DFT results

According to r2SCAN+rVV10 with HSE06 band edges, C(0001) (P6_3/mmc) deposited on SeO2(100) (P4_2/mbc) (remark: this method failed a lab check: a barrier's change between two metals on one substrate) has a barrier height ΦBn of 0.440 eV and a barrier height ΦBp of 4.58 eV.
According to r2SCAN+rVV10, Fd-3m LiZn(111) on Fddd TiSi2(010) has a work per unit area to separate the interface into two free surfaces of 1.82 J/m2, a minimum distance across the interface d_min of 2.36 Å and a contact potential difference (CPD) of -1.41 eV.
According to r2SCAN+rVV10, LiZnP(110) (F-43m) with a BaMg2As2(0001) (P-3m1) overlayer has a work per unit area to separate the interface into two free surfaces of 0.903 J/m2, a minimum distance across the interface d_min of 2.49 Å and an interface dipole potential of -0.296 eV.
According to r2SCAN+rVV10, Pm-3m YZn(111) on Pm-3m LaPd3(111) has a work per unit area to separate the interface into two free surfaces of 2.56 J/m2, a minimum distance across the interface d_min of 2.47 Å and a contact potential difference (CPD) of -0.00238 eV.